Computed values

| crystal | symmetry | method | result | experiment |
|---|---|---|---|---|
| La3WO9B | P6_3 | HSE06 hybrid DFT | calculated minimum direct band gap 4.88 eV; calculated band gap including spin-orbit coupling 4.84 eV; calculated direct gap Eg,dir with spin-orbit coupling included 4.85 eV | - |
| Na2Ni2USe4 | P-1 | HSE06 hybrid DFT | calculated minimum direct band gap 1.69 eV | - |
| PbBiO5N | Cm | r2SCAN+rVV10 | calculated minimum direct band gap 2.36 eV; calculated band gap including spin-orbit coupling 2.29 eV | - |
| IrSbAs | P2_1/c | r2SCAN meta-GGA | calculated minimum direct band gap 1.04 eV; calculated band gap including spin-orbit coupling 0.91 eV | IrSbAs (phase not stated): band gap 0.4 eV (ceramic, thermal gap, approximate, from data up to 800 K, resistivity vs temperature) |
| C6H7N5O4S | P-1 | HSE06 hybrid DFT | calculated minimum direct band gap 4.43 eV; calculated band gap including spin-orbit coupling 4.43 eV | - |
| Al(TeO3)F | P21/c | HSE06 hybrid DFT | calculated minimum direct band gap 5.48 eV; calculated band gap including spin-orbit coupling 5.36 eV; calculated direct gap Eg,dir with spin-orbit coupling included 5.38 eV | - |
| CsKReF6 | P-31c | r2SCAN meta-GGA | calculated minimum direct band gap 3.65 eV; calculated band gap including spin-orbit coupling 2.34 eV | - |
| BaGe2O5 (barium digermanate) | Cmce | GW (G0W0 from r2SCAN) | calculated minimum direct band gap 4.64 eV; QP renormalization factor Z_VBM 0.78; quasiparticle renormalization factor Z at the CBM 0.84; calculated band gap including spin-orbit coupling 4.64 eV; calculated direct gap Eg,dir with spin-orbit coupling included 4.64 eV | - |
| RhAuS2 | C2/c | HSE06 hybrid DFT | calculated minimum direct band gap 1.23 eV; calculated band gap including spin-orbit coupling 1.00 eV; calculated direct gap Eg,dir with spin-orbit coupling included 1.16 eV | - |
| KNbCl6 | C2/c | r2SCAN+rVV10 | calculated minimum direct band gap 2.44 eV | - |
| C17H18N2O2 | P-1 | HSE06 hybrid DFT | calculated minimum direct band gap 3.39 eV; calculated band gap including spin-orbit coupling 3.39 eV | - |
| PuMnCl6 | C2/m | r2SCAN+U+rVV10 | calculated minimum direct band gap 0.84 eV; calculated band gap including spin-orbit coupling 0.96 eV | - |
| Sr11LaFe6Mo6O36 | P1 | HSE06 hybrid DFT | calculated minimum direct band gap 1.03 eV | - |
| InMnYSe3 | Cmcm | r2SCAN+rVV10 | calculated minimum direct band gap 1.58 eV | - |
| InKFr2Cl6 | Fm-3m | HSE06 hybrid DFT | calculated minimum direct band gap 5.13 eV; calculated band gap including spin-orbit coupling 5.10 eV; calculated direct gap Eg,dir with spin-orbit coupling included 5.10 eV | - |
| SbSeBr (antimony selenide bromide) | Pnma | HSE06 hybrid DFT | calculated minimum direct band gap 2.14 eV; calculated band gap including spin-orbit coupling 1.79 eV; calculated direct gap Eg,dir with spin-orbit coupling included 1.96 eV | band gap 1.84 eV (SbSI type) |
| HgCa2O2Br2 | C2/m | r2SCAN meta-GGA | calculated minimum direct band gap 3.94 eV; calculated band gap including spin-orbit coupling 3.44 eV | - |
| Al4MgS7 | Pmn2_1 | HSE06 hybrid DFT | calculated minimum direct band gap 4.08 eV; calculated band gap including spin-orbit coupling 4.06 eV | - |
| VAlO3 | Pnma | HSE06 hybrid DFT | calculated minimum direct band gap 3.37 eV | - |
| Ni2P2Se3S3 | P1 | HSE06 hybrid DFT | calculated minimum direct band gap 2.68 eV | - |
| RhCuBi2O6 | P2_1/c | HSE06 hybrid DFT | calculated minimum direct band gap 0.89 eV | - |
| Bi2CsBr7 | P-1 | r2SCAN+rVV10 | calculated minimum direct band gap 3.22 eV; calculated band gap including spin-orbit coupling 2.38 eV | - |
| ZnBaAsF | P4/nmm | HSE06 hybrid DFT | calculated minimum direct band gap 1.01 eV; calculated band gap including spin-orbit coupling 0.92 eV | - |
| C14H14F3NO3 | P-1 | HSE06 hybrid DFT | calculated minimum direct band gap 2.94 eV; calculated band gap including spin-orbit coupling 2.84 eV | - |
| RbTi5Se8 | C2/m | HSE06 hybrid DFT | calculated minimum direct band gap 0.78 eV | - |
| RuK2Cl2F4 | C2/m | HSE06 hybrid DFT | calculated minimum direct band gap 2.27 eV | - |
| MoW2Te2Se4 | P3m1 | HSE06 hybrid DFT | calculated minimum direct band gap 1.25 eV; calculated band gap including spin-orbit coupling 1.06 eV; calculated direct gap Eg,dir with spin-orbit coupling included 1.06 eV | - |
| BaMo2O12P2 | P2_1/c | GW (G0W0 from r2SCAN) | calculated minimum direct band gap 5.65 eV; QP renormalization factor Z_VBM 0.77; quasiparticle renormalization factor Z at the CBM 0.78; calculated band gap including spin-orbit coupling 5.59 eV; calculated direct gap Eg,dir with spin-orbit coupling included 5.64 eV | - |
| Ba2BN2F | Pnma | HSE06 hybrid DFT | calculated minimum direct band gap 3.69 eV; calculated band gap including spin-orbit coupling 3.70 eV | - |
| C16H14Cl2O3 | P2_1 | HSE06 hybrid DFT | calculated minimum direct band gap 3.33 eV; calculated band gap including spin-orbit coupling 3.33 eV | - |
| Na5CuO2Te | P4/mmm | HSE06 hybrid DFT | calculated minimum direct band gap 2.88 eV; calculated band gap including spin-orbit coupling 2.47 eV; calculated direct gap Eg,dir with spin-orbit coupling included 2.63 eV | - |
| InAlN2 | Pmc21 | GW (G0W0 from r2SCAN) | calculated minimum direct band gap 2.81 eV; QP renormalization factor Z_VBM 0.77; quasiparticle renormalization factor Z at the CBM 0.81; calculated band gap including spin-orbit coupling 2.81 eV; calculated direct gap Eg,dir with spin-orbit coupling included 2.81 eV | Al0.5In0.5N (alloy, wurtzite, P63mc): optical gap 2.56 eV (film, sputtered on sapphire, degenerate n-type 10^20-10^21 cm-3, Burstein-Moss shifted) |